Formula & Space group & System & Theory & Density of states within about 0.2 eV of the Fermi energy [states/eV per atom] \\
\hline
Sr2AuCu & P21/m & - & SOGGA & 0.546 \\
tetragonal Hf₂FeIn & P4/mmm & (110) surface, d_slab = 4.3 Å & WC & 0.946 \\
Pt7AlGe2 & I4/mmm & (100) surface, 6.0 Å film & PBEsol & 0.463 \\
monoclinic Pt₂AuZn₆ & C2/m & (001) surface, d_slab = 15.7 Å & r2SCAN+SOC & 0.224 \\